{"formula": "hydroxylated monoclinic ZrO2(001), with 7.5 bridging OH per nm², after replacing 5.6 OH per nm² by Br", "case": "removal of one surface atom as ZrBr4(g), 1.07 nm² cell", "xc": "RPBE//r²SCAN+rVV10", "remark": "not checked against measurements; an upper bound", "energy required for removal at the least strongly held site found, any ligands being taken from the surface [eV]": 0.30}
{"formula": "amorphous Ga-Zn-O with Ga:Zn = 5:1", "case": "Ga atom (bonded to 4 O; 1.81 Å from the defect) at an O vacancy (charge +2; the missing O was bonded to 2 Ga and 1 Zn; nearest metals Ga at 1.8 Å, Zn at 2.4 Å, Ga at 2.5 Å, Ga at 3.2 Å and Ga at 3.5 Å)", "xc": "LAK on r²SCAN geometries", "remark": "such values missed their lab check; a learned potential made the glass", "⁷¹Ga quadrupole coupling constant (C_Q) [MHz]": -27.7}
{"formula": "cleavage of the Si–N bond of the silicon nitride cluster model Si(OH)3-NHSiH3 by H3PO4 in aqueous solution", "case": "1 further explicit water, etchant at 1 mol/L, associative path", "xc": "B3LYP-D4/C-PCM", "remark": "this method missed its lab check; ωB97M-V's Si-N barriers are far below those from measured etch rates", "Gibbs free energy rise ΔG (25 °C, between the two barrier-defining points of ωB97M-V) [kJ mol⁻¹]": 25.2}
{"formula": "single Cr adatom on free-standing pristine monolayer 1H-WSe2 under 2% biaxial tensile strain", "case": "where it lands, in a periodic sheet of 81 atoms", "xc": "HSE06+rVV10 on r²SCAN+rVV10 geometries", "highest occupied eigenvalue aligned to the electrostatic vacuum potential on the atom's side [eV]": -4.03, "lowest unoccupied level relative to vacuum on the atom side [eV]": -3.78}
{"formula": "the reaction SiHCl3* → SiHCl2* + Cl* on Si-terminated tetragonal WSi2(112) precovered with 4.0 N(CH3)2 per nm²", "case": "1.24 nm² cell", "xc": "optB88-vdW//rev-vdW-DF2", "remark": "the same calculation in rev-vdW-DF2 missed its lab check on clean surfaces' barriers; the barrier may be too low, as DFT didn't follow the whole path", "activation energy from the adsorbed reactant [eV]": 0.99, "reverse barrier height, Eb,rev, from products at infinite separation on the surface [eV]": 1.70, "apparent activation barrier, referenced to the gas-phase reactant [eV]": 0.47}
{"formula": "chlorinated rutile TiO2(110), with 2.6 terminal Cl and 2.6 bridging Cl per nm²", "case": "intact adsorbed EtOH, coverage 0.87 per nm²", "xc": "r²SCAN on r²SCAN+rVV10 geometries", "ΔE_vac (adsorbate-covered minus adsorbate-free surface) [eV]": -0.62}
{"formula": "amorphous SiO_x network with stoichiometry x = 1.5 (represented by Si44O66)", "case": "reaction Si-Si + HCl → Si-Cl + H-Si of one molecule with one Si-Si bond, mean over 3 typical bonds", "xc": "PBE0-D3(BJ) on r²SCAN+rVV10 geometries", "remark": "barely checked against measurements; the glass is a bond-switching model; probably about 0.2 eV too low, to judge by coupled cluster on molecules; many such bonds gave no path", "TS energy (relative to the isolated molecule and bare glass) [eV]": 1.81, "activation energy relative to the molecule's lowest-energy state next to the bond [eV]": 1.67}
{"formula": "ordered Hf0.5Zr0.5O2", "sg": "No. 7", "case": "W–Al complex (W_Hf–Al_Zr), polar orthorhombic phase, Hf and Zr in alternate (001) planes, charge -3, spin 1, about C1 symmetry, nucleus: W with 6 O at 2.09 to 2.26 Å and 1 Zr at 2.77 Å, part of the defect and with the most spin", "xc": "HSE06", "remark": "transition-metal guests' couplings missed their lab check; much of the isotropic part may be the PAW potential's error; the PAW potential made test molecules' isotropic parts too large; the orbital term is left out, and may be large; the isotropic part lacks core polarization; in a test radical the isotropic part was over 25% off the all-electron value", "isotropic hyperfine parameter a for ¹⁸³W [MHz]": -174}
{"formula": "amorphous Si3N4 with NH2 and NH (rearranged, 6.9 HF adsorbed per nm²)", "case": "removal of one surface atom as SiF4(g), 1.16 nm² cell", "xc": "r²SCAN+rVV10", "remark": "not checked against measurements; a rebuilt layer, which a real surface needn't reach; an upper bound; one patch of a glass that a learned potential made; the starting surface has a lower form", "energy required for removal at the least strongly held site found, any ligands being taken from the surface [eV]": 5.27}
{"formula": "adsorbate-free monoclinic HfO2(-111)", "case": "recoil ejection of Hf from the surface, kick 50° from the outward normal at a random open azimuth to the Hf atom, which has 6 Hf-O bonds to the surface and lies 0.91 Å below the highest atom, 1.31 nm² cell at 0 K", "xc": "r²SCAN+rVV10 on r²SCAN geometries", "remark": "not checked against measurements", "unrelaxed binding energy of Hf (cost of removal as a neutral atom, all atoms fixed) [eV]": 24.94}
{"formula": "sapphire (aluminum oxide)", "case": "F–Ca complex (F_O–Ca_Al), charge +2, spin 1, about C1 symmetry, nucleus: Al with 6 O at 1.80 to 2.04 Å, 6.44 Å from the atom with the most spin", "xc": "PBEsol on HSE06 geometries", "aluminum-27 nuclear quadrupole coupling eQV_zz/h [MHz]": 5.27, "integrated spin magnetization in the atom's Voronoi volume [electrons]": -0.005}
{"formula": "clean GaN(10-10) slab", "case": "surface Ga atom (bonded to 3 N, and to Cl of the adsorbate; 0.2 Å below the adsorbate-free surface's top heavy atom; one of 3 alike) beside reacted Si2Cl6 (split into Cl4Si2 (on Ga and N) and 2 × Cl (on Ga)), coverage 1.01 per nm²", "xc": "r²SCAN on r²SCAN+rVV10 geometries", "remark": "other products may be lower", "Bader atomic charge q(Ga) in the electronic ground state [e]": 1.56, "QTAIM charge of Ga in the presence of the core hole, including the hole's charge [e]": 1.85, "spread of the Ga 2p3/2 initial-state shifts across like atoms (highest minus lowest) [eV]": 0.70}
{"formula": "Mg_Ti at the coincidence-site interface between C54 TiSi2(001) and 3C-SiC(111) terminated by Si", "case": "one solute atom per 0.59 nm², matched at 3:7 surface cells, rotated by 10.7°, SiC strained by 1.6% and 1%, with a the shortest axis and c the longest", "xc": "RPBE", "remark": "not checked against measurements; an idealized interface, with no sites tried inside the SiC", "impurity segregation energy at the most favourable site with respect to a substitutional lattice site in bulk TiSi2 (negative = exothermic) [eV]": -1.17}
{"formula": "niobium metal (Nb)", "sg": "No. 229", "case": "in shear on (110) along [001], other stresses relaxed", "xc": "r2SCAN", "remark": "the structure may change to another form before the highest stress; past the first instability in r2SCAN", "ε⊥ (normal to the slip plane) at shear strain γ = 35% [%]": 6.2, "ε⊥ (normal to the slip plane) at shear strain γ = 38.5% [%]": 8.5, "ε⊥ (normal to the slip plane) at shear strain γ = 40.2% [%]": 9.6, "ε⊥ (normal to the slip plane) at shear strain γ = 42% [%]": 10.8}
{"formula": "amorphous SiOCN with 11% H (modelled as Si40O40N18C10H14)", "case": "reaction Si-C + H2S → Si-SH + H-C of one molecule with one Si-C bond, at one 2.03 Å bond picked for a low transition state, with the attacked Si bonded to 1 O, 1 N and 2 C, and the leaving C to 4 Si at angles of 99°, 115° and 116° to the bond, in the product", "xc": "r²SCAN+rVV10", "remark": "the glass is a bond-switching model", "attacked-Si Bader charge [e]": 2.90, "net Bader charge on the departing C [e]": -2.19, "partial charge (Bader) on the molecule's S [e]": -0.59, "transferred-H Bader charge [e]": 0.09}
{"formula": "PF2 adsorbed on Co/Si-terminated CoSi2(110)", "xc": "optB88-vdW//rev-vdW-DF2", "remark": "the same calculation in rev-vdW-DF2 missed its lab check", "formation energy relative to HF(g), PH3(g) and H2(g) [eV]": -1.71}
{"formula": "initially bare tetragonal SrTiO3(001), SrO-ended, after replacing 9.9 O per nm² by S", "case": "1.21 nm² cell", "xc": "r²SCAN+rVV10", "remark": "the slab may be too thin; this coverage is unstable against its neighbours, or a lower structure was missed", "HOMO level of the slab's upper half relative to vacuum [eV]": -6.13, "E_LUMO − E_vac for the upper half of the slab [eV]": -4.48}
{"formula": "rhombohedral LaAlO3", "sg": "R-3c", "case": "Si on La's site", "xc": "DD-RSH-CAM", "remark": "this method missed its lab check", "most positive stable charge state [e]": 1, "minimum stable charge state [e]": -1}
{"formula": "cubic La2O3", "sg": "Ia-3", "case": "interstitial Ta", "xc": "DD-RSH-CAM", "remark": "a lower state may be missing; spin-orbit coupling matters here, and is left out; less sure for a partly filled d or f shell; r2SCAN misplaces the host's 4f levels; a charge may not be stable; the host's gap may be too wide; this method missed its lab check", "(+3/+4) transition level above the valence band [eV]": 4.41, "(+3/+4) transition level below the conduction band [eV]": 1.81, "(+2/+3) triple donor level above the valence band [eV]": 4.45, "(+2/+3) triple donor level below the conduction band [eV]": 1.77, "(+1/+2) double donor level above the valence band [eV]": 5.27, "(+1/+2) double donor level below the conduction band [eV]": 0.95}
{"formula": "indium(III) arsenide (InAs)", "sg": "No. 216", "case": "in compression along [111], other stresses relaxed", "xc": "r2SCAN", "remark": "past the first instability in r2SCAN", "lateral strain normal to both the load axis and [1-10] at 20% axial compression [%]": 6.1, "lateral strain normal to both the load axis and [1-10] at 22% axial compression [%]": 6.9, "lateral strain normal to both the load axis and [1-10] at 24% axial compression [%]": 7.6, "lateral strain normal to both the load axis and [1-10] at 26% axial compression [%]": 8.6}
{"formula": "Ge vacancy near the SiO2/Si0.75Ge0.25(001) interface (Si0.75Ge0.25 strained to Si)", "case": "6.1 Å into the Si0.75Ge0.25 from interface 2, at a site bonded to 1 Ge + 3 Si", "xc": "HSE06", "remark": "one site in one model; a nearby site is lower; a lower state of another sort isn't counted; not converged with the cell's size; this method missed its lab check", "thermodynamic charge-state transition energy (-1/-2) measured from the valence band top of amorphous SiO2 [eV]": 5.16, "CTL (-1/-2) depth below the a-SiO2 CBM [eV]": 2.31}
{"formula": "titanium diboride (TiB2)", "sg": "No. 191", "case": "vacancy-mediated migration of Y, on Ti's site, paired with a vacancy of Ti", "xc": "RPBE on r²SCAN geometries", "remark": "not checked against measurements; activation energies built on it missed their lab check", "migration energy in the (001) plane [eV]": 5.57, "Em (3D), upper bound [eV]": 10.34, "maximum saddle-point energy of the dopant-moving jumps, with the lowest dopant–vacancy pair as zero [eV]": 4.44}
{"formula": "HfSiO4 in non-crystalline form", "case": "reaction Si-O + HCl → Si-Cl + H-O of one molecule with one Si-O bond, at one 1.61 Å bond picked for a low transition state, with the attacked Si bonded to 4 O, and the leaving O to 1 Si and 1 Hf at an angle of 109° to the bond", "xc": "PBE0-D3(BJ) on r²SCAN+rVV10 geometries", "remark": "a learned potential made the glass; the molecule splits at another bond first; the attacked bond doesn't fully break", "theoretical Eg (supercell, Γ, product state) [eV]": 6.87}
{"formula": "amorphous Ta75Si25 with one added P atom", "case": "relaxed from the largest voids, mean over sites", "xc": "r2SCAN", "remark": "this method missed its lab check; a learned potential made the glass; a lower path may be missing; other atoms move most in some hops; single hops understate the barrier to diffusion", "single-hop diffusion barrier, easiest hop [eV]": 1.45, "solution energy at the saddle point of the lowest-barrier hop, relative to bulk P [eV]": 0.28}